Simulation summary

According to r²SCAN, MgRh3Si7 (R-3c) has a bare intraband plasma frequency ħω_p of 3.01 eV, a lowest unscreened intraband plasma energy over electric-field directions of 2.94 eV, a lowest plasmon excitation energy of 20.28 eV, an α_s (opaque sample) of 51 %, a luminous transmittance T_lum for a 10 nm thin film of 23 % and a hyperbolic spectral bandwidth Δ(ħω) of 0.00 eV. At the r²SCAN level, monoclinic TaZr5 (Cm, monoclinic) shows a bare intraband plasma frequency ħω_p of 3.63 eV, a lowest unscreened intraband plasma energy over electric-field directions of 3.23 eV, a lowest plasmon excitation energy of 17.23 eV, a plasmonic quality factor −ε_1/ε_2 at 633 nm of 0.17, an α_s (opaque sample) of 36 % and a luminous transmittance T_lum for a 10 nm thin film of 23 %.